intermetallic ZrV5 (Cmmm, orthorhombic) | PET-OMat-S (machine-learned potential) | energy of formation: 0.13 eV/atom
Ti3MoN2 (Imm2) | HSE06 (remark: doubtful: it includes the strain energy of another functional's geometry) | energy of formation: -1.12 eV/atom